First-principles data

formula	symmetry	system	functional	remark	result
In3FeZr2	#194	keeping the Zr2FeAl3 lattice	PBEsol	-	elastic-constant Debye temperature TD 452.6 K
Bi2SnPb	#122	-	r²SCAN	-	theoretical E_gap 0.00 eV
In2TeSe	P3m1	-	BEEF-vdW	doubtful: the gap is so narrow that the bands may be inverted	harmonic mean of the directional hole effective masses 0.159 mₑ
Zn5Hg2S5Se2	#160	-0.8% isotropic strain within the (0001) plane	r²SCAN	-	atomic volume 22.0 Å^3/atom
MoTiNbTe6	#156	-	rVV10	-	theoretical E_gap 0.00 eV
SbAs3Te6	#11	+1.2% isotropic strain within the (001) plane	PBEsol	doubtful: it relaxed to a cell whose proportions differ from the given one's by over 8%	harmonic mean of the directional hole effective masses 0.240 mₑ; elastic strain energy 0.953 meV per atom; average in-plane stress (tensile positive) 0.429 GPa
kesterite-type SnZnCu2Se4	-	+2.25% (110) biaxial strain, out-of-plane dimension fixed	SG4	-	elastic strain energy 9.866 meV per atom; average in-plane stress (tensile positive) 3.066 GPa
W3GaC2	P63/mmc	-	LDA	-	DOS near EF (about ±0.4 eV) 0.600 states/eV per atom
Cu2ZnSiSe4	Pmn21	-1% biaxial strain in the (010) plane	r²SCAN	-	elastic strain energy 1.755 meV per atom; average in-plane stress (tensile positive) -1.308 GPa
Pb3CdSSe3	#38	chemically ordered, Pm	r²SCAN	-	lattice parameter a 4.217 Å; b 12.27 Å; unit cell dimension c 8.472 Å; density ρ 7.601 g cm⁻³; average nearest-neighbor distance ⟨dNN⟩ 2.854 Å
Fe2Na6O5	#8	-	MACE-MPA-0 (machine-learned potential)	-	atomic volume 15.8 Å^3/atom
KIBr2	#166	-	r²SCAN	-	formation energy per atom -1.17 eV atom⁻¹
Pt3Pd3Ge8	#6	Pm ordered phase, 50% dissimilar pairs	r²SCAN	-	DOS near EF (about ±0.4 eV) 0.335 states/eV per atom; ΔE relative to the P2/m ordered structure (100% unlike pairs) 1.298 meV per atom
InTlSe	#12	+1.5% isotropic strain within the (001) plane	r²SCAN	-	first-shell Tl bond distance (max.) 3.482 Å
Al2Pt4MnCr	#99	-	PBEsol	-	total magnetic moment per atom 0.00 μ_B/atom
Zr2TiCo3Cu6	Fmmm	+1.6% biaxial strain in the (001) plane	GAM	-	DOS near EF (about ±0.4 eV) 0.366 states/eV per atom